DFT results

Within r2SCAN meta-GGA, the recoil ejection of Cl from the surface of a-InGaZnO₄, initially bare, after adding HCl at 6.0 nm⁻² (Cl knocked outward at 0° to the surface normal, starting 0.59 Å below the highest atom, 1 Cl-Zn bond to the substrate, 1.16 nm² supercell at 0 K) (remark: a learned potential made the glass) is found to have an initial length of the Cl–Zn bond to the surface of 2.24 angstrom, a QTAIM charge of the kicked Cl atom prior to the kick of -0.64 e and a mean Bader charge on the bonded Zn neighbors before the kick of 1.19 e.